crystal  symmetry  system  method  remark  result
Ga2Si4O11  P-1, No. 2  -  r2SCAN+rVV10  -  shear modulus G 35 GPa; elastic modulus (E) 90 GPa
Ti-W compound TiW4  C2/m, No. 12  (201) facet  DFT (r2SCAN)  -  vacuum work function 4.0 eV
Ba3AsP2  P-62m  -  r2SCAN+rVV10  -  r2SCAN phonon thermal conductivity in the a direction at 300 K from Boltzmann transport theory 1.91 W m-1 K-1; lattice thermal conductivity along the b axis at 300 K (BTE, r2SCAN) 1.91 W m-1 K-1; κL along c at 300 K (r2SCAN-BTE) 1.82 W m-1 K-1; phonon mean-free-path at a normalised accumulated thermal conductivity of 0.5 at 300 K (Peierls–Boltzmann equation, r²SCAN) 28.4 nm; directionally averaged lattice thermal conductivity κl at 300 K for a monoisotopic composition (Peierls–Boltzmann equation, r2SCAN) 1.88 W m-1 K-1; proportion of heat-carrying phonon scattering due to four-phonon interactions in an r2SCAN BTE calculation at 300 K 7.9 %
Te2Se  P63mc, No. 186  -  r2SCAN+rVV10  -  ρ 6.05 g/cc; E_hull (compound itself excluded from the hull) 54 meV/atom; E_coh per atom 2.51 eV per atom
BaAl2Sb2O7  R32  -  the Bethe-Salpeter equation for an X-ray absorption spectrum (on r2SCAN's bands)  at one of O's 2 sites  σ_abs at the first O K-edge XAS peak (BSE) 1.74 Mb
Mg-Ag-Zn compound Mg4AgZn  I422, No. 97  (310) facet  DFT (r2SCAN)  -  surface energy per unit area 0.9 J/m²
In2TeO6  P321, No. 150  -  r2SCANh  -  high-frequency dielectric constant ε∞ 3.80; lowest optical phonon frequency ω_opt(Γ) 104 1/cm; maximum phonon frequency ω_max at Γ (with NAC) 791 1/cm
Zn2SiTe4  I-4  -  r2SCAN+rVV10  -  enthalpy of formation -0.3 eV per atom